Simulation summary

At the DFT (r2SCAN) level, a H interstitial adjacent to a H interstitial (H_i–H_i) in zinc-blende SiGe (ordered alloy, charge state 0) (remark: such values missed their lab check; one k-point can split like atoms by about 0.3 eV) shows a Ge 2p ΔBE (initial state, defective minus perfect crystal, 6-atom average at 2.8 Å from the defect center) of 0.01 eV and a Ge 2p ΔBE (initial state, defective minus perfect crystal, 2-atom average at 4.8 Å from the defect center) of -0.06 eV.
According to DFT (r2SCAN), C at a substitutional site adjacent to a F interstitial (C_Ge–F_i) in alpha-Ge (experimental lattice constants, q = +1) (remark: such values missed their lab check; one k-point can split like atoms by about 0.3 eV) has a defect-induced change in the 2p binding energy of one germanium atom 1.3 Å from the center of the defect (initial-state model, relative to the perfect crystal) of 1.19 eV, a Ge 2p ΔBE (initial state, defective minus perfect crystal, 2-atom average at 2.5 Å from the defect center) of 0.69 eV, an initial-state Ge 2p core-level binding-energy shift relative to the perfect crystal (single atom 3.3 Å from the defect center, lower value of the 2 inequivalent sites at that distance) of 0.52 eV, an initial-state ΔEB(Ge 2p) w.r.t. perfect crystal (one atom at r = 3.3 Å from defect center, higher-valued of 2 site types at this r) of 0.90 eV, a Ge 2p ΔBE (initial state, defective minus perfect crystal, 2-atom average at 3.4 Å from the defect center) of 0.30 eV and a Ge 2p ΔBE (initial state, defective minus perfect crystal, 2-atom average at 3.5 Å from the defect center) of 0.31 eV.